First-principles data

As measured, ZrO2 (P21/c) has a highest zone-centre phonon of 757 cm⁻¹ (monoclinic, highest Raman-active mode, Raman spectroscopy). r²SCANh predicts that m-zirconium dioxide (remark: without LO-TO splitting) has a highest-frequency Γ mode without LO–TO splitting of 758 cm^-1.
r²SCAN predicts that monoclinic Gd2W3O12 (gadolinium tungstate) (C2/c, No. 15) has a shear modulus G of 37 GPa and a modulus of elasticity in tension of 96 GPa.
PBEsol, with HSE06's band energies gives rhombohedral Au3Rb3P2 (R-3m, No. 166) a μ(m*_DOS/m0)^(3/2) for holes of 33 cm2/V·s and a basal-plane hole mobility (tetragonal, trigonal or hexagonal crystal) of 9 cm2/V·s.
PBEsol+DMFT at 600 K with no U on the anions predicts that Mn2CrSbO6 (P21/c) has an E(α = 5 μm⁻¹) in DMFT (insulator) of 2.4 eV, an optical absorption coefficient α at λ = 633 nm (DMFT) of 1.1 per μm, a reflectance at a wavelength of 633 nm from dynamical mean-field theory of 17 %, an energy gap of the paramagnetic state in the DFT+DMFT calculation of optical properties of 1.8 eV and a solar absorptance αs of the 200 nm insulating film (DMFT) of 25 %.
the bands' velocities (r²SCAN, with PBEsol's spin-orbit correction) gives tetragonal ZrHfC2 (P4/mmm, No. 123) a plasma energy ħω_p calculated with r2SCAN, including any SOC shift of 3.17 eV.
Boltzmann equation in r²SCAN+rVV10 predicts that tetragonal BiIn2P (I-42d, No. 122) (remark: without scattering by electrons) has a κL,max/κL,min at 300 K (r2SCAN, BTE) of 1.18, a 300 K lattice thermal conductivity (LTC) in the lowest-κ direction from r2SCAN Boltzmann transport calculations of 4.88 W/mK, an average lattice thermal conductivity at 300 K from the Boltzmann transport equation with r2SCAN of 5.46 W/mK and an average κ_lat (r2SCAN+vdW, 300 K, grain size 20 nm) of 1.329 W/mK.
r²SCAN gives tetragonal Ga4Co2Mn (P4/mmm, No. 123) a C* of 5, a L* value of 78.8, an a* of -3, a b* color value (+ yellow, − blue) of 4, a lowest plasma energy Ep over electric-field directions of 1.53 eV and an Ep,mid/Ep,max of the three principal plasma energies of 0.71.
r²SCAN's bands fitted to HSE06's (with spin-orbit coupling) gives orthorhombic Lu2BaO4 (Pnma, No. 62) a band gap used in the calculation (HSE06 with spin-orbit coupling) of 4.67 eV.
r²SCAN predicts that cubic Ti8ON7 (Fm-3m, No. 225) has a minimum plasma frequency over all directions of 4.52 eV, a largest principal value of the plasma frequency tensor of 4.52 eV, an unscreened plasma frequency along a of 4.52 eV, a plasma frequency for light polarized along b of 4.52 eV, an ωp,c of 4.52 eV and an rms Fermi velocity of 4.41 10⁵ m/s.
r²SCAN+rVV10 gives Ag4HfTe4 (I-42m) a shear modulus G of 14 GPa and a modulus of elasticity in tension of 37 GPa.
r²SCAN gives FePt8 (P-1) a highest magnetic moment on any atom of 3.55 μ_B, a μ0M of 0.50 T, a Fermi-level spin polarization magnitude of 0.00 % and a FM stabilisation energy against the most favourable competing order of 36 meV per magnetic atom.
r²SCAN gives cubic Rh2CuTe4 (Fd-3m, No. 227) an atomic volume of 23.9 Å^3/atom.
phonons at Γ and the response to a field (r²SCAN) gives orthorhombic CdMgSe2 (Pna2_1, No. 33) (temperature: 900, bands: hse06, carriers: electrons, doping: 19) a static dielectric constant εs (AMSET input) of 8.1 and an effective polar phonon energy of 29 meV.
HSE06 predicts that monoclinic Mn3LiCl8 (C2/m, No. 12) has a calculated energy band gap of 0.36 eV.
r²SCAN gives the (010) surface of orthorhombic LaTaO4 (lanthanum tantalate) (Cmc2_1, No. 36) an ionization potential of 6.52 eV.
r²SCANh predicts that LiNbO3-type zinc metastannate (R3c, No. 161) (remark: without LO-TO splitting) has a highest-frequency Γ mode without LO–TO splitting of 721 cm^-1.
r²SCAN+rVV10 gives monoclinic YNaP4O12 (Cc, No. 9) a calculated energy band gap of 6.17 eV.
r²SCAN gives a (130)-oriented orthorhombic ZnY4S2 surface (Cmcm, No. 63) a work function φ of 3.11 eV.
r²SCAN predicts that cubic PtMgF6 (Fm-3m, No. 225) has a density of 4.65 g/cm3, an energy above the lowest-energy combination of other phases of 47 meV/atom and a cohesive energy Ec of 3.96 eV atom⁻¹.
r²SCAN predicts that rhombohedral GaFe6 (R-3m, No. 166) has a width of the photon-energy interval showing hyperbolic behaviour of 0.00 eV, a C* of 4, a L* value of 78, an a* of 1, a b* color value (+ yellow, − blue) of 4 and a lowest plasma energy Ep over electric-field directions of 5.07 eV.
Boltzmann equation in the hybrid HSE06 gives orthorhombic WZn3N4 (Pmn2_1, No. 31) a κC/(κP + κC) at 300 K (phonon BTE, HSE06) of 0.51 %, a κL anisotropy (max/min) at 300 K from the HSE06 phonon BTE of 1.24, a phonon thermal conductivity κph in the direction where it is lowest, from the Boltzmann equation with HSE06 at 300 K of 32.81 W/mK, an average phonon broadening relative to mode frequency at 300 K from the BTE with the HSE06 hybrid functional of 0.66 % and a Tr(κph)/3 at 300 K at the HSE06 level of 36.63 W/mK.
r²SCAN+rVV10 gives chalcopyrite zinc tin arsenide a LTC in the direction of easiest heat flow at 300 K from the phonon Boltzmann equation at the r2SCAN level of 18.69 W/mK.
r²SCAN+rVV10 predicts that cubic MgTl4I6 (Im-3m, No. 229) has a density of 5.63 g/cm3, an energy above the lowest-energy combination of other phases of 87 meV/atom and a cohesive energy Ec of 2.59 eV atom⁻¹.
HSE06+D3 gives trigonal CuLuS2 (P3m1, No. 156) a formation enthalpy of -1.58 eV atom⁻¹.